Simulation summary

With DFT (PBE), we obtain for KY$_{2}$AgO$_{4}$ (C2/m) (under biaxial strain of -1.6% in the (010) plane) a computed energy gap of 2.20 eV.